compound, symmetry, system, functional, remark, surface energy σ [J/m^2]
TaCo2B2, I4/mmm, "(112) surface, no spin", r2SCAN, -, 3.02
YNi6Ge4, R-3m, (10-14) surface, r2SCAN, -, 1.06
monoclinic Ba2TiO4(110) surface, -, -, r2SCAN+rVV10, -, 0.85
rhombohedral Bi2SeS2(11-20) surface, R3m, -, r2SCAN+D4, -, 0.52
monoclinic ZnInGeAs3(11-1) surface, Cm, -, r2SCAN+rVV10, -, 0.82
trigonal Ba3SrNb2O9(10-11) surface, P-3m1, -, r2SCAN, perhaps lowered by a distortion, 0.80
orthorhombic Ti6Ge5(101) surface, Ibam, -, PBEsol, -, 1.87
tetragonal MgGa2SiAs4(102) surface, I-42m, -, r2SCAN, -, 0.71
Zr3CdN, Pm-3m, (111) surface, r2SCAN, -, 1.95
cubic Hf2TcPt(110) surface, Fm-3m, -, r2SCAN, -, 1.92
Li2PdBr4, Cmce, (010) surface, r2SCAN+rVV10, -, 0.24
tetragonal PmAlSi(101) surface, I41md, -, r2SCAN, -, 1.30
cubic Rb3Sn4(211) surface, I-43m, -, r2SCAN, perhaps lowered by a distortion, 0.10
cubic EuPd3B(221) surface, Pm-3m, -, r2SCAN+rVV10, -, 1.36
tetragonal Ba4Nb4O11(001) surface, P4/mmm, -, r2SCAN, -, 1.06
Pb3(BO3)2, C2/m, (001) surface, r2SCAN, -, 0.10
triclinic ordered GdIn0.125Al0.875O3(201) surface, P-1, -, r2SCAN, -, 1.49
Ta3Cr3N, Fd-3m, (111) surface, r2SCAN, -, 2.64
tetragonal ordered Mg0.4Zn0.6Se0.2S0.8(101) surface, I-4m2, -, r2SCAN+rVV10, -, 0.78
In2AlAs3, I-4m2, (100) surface, r2SCAN+rVV10, -, 0.78
monoclinic ZnBe2Se3(101) surface, Cc, -, r2SCAN, -, 0.49
rhombohedral PrMg2Ni7Al2(01-15) surface, R-3m, spin polarization neglected, r2SCAN, -, 1.56
orthorhombic Nb15MoB16(111) surface, Cmm2, -, r2SCAN, -, 3.45
monoclinic Ru5Ir7(001) surface, Cm, -, r2SCAN, -, 3.20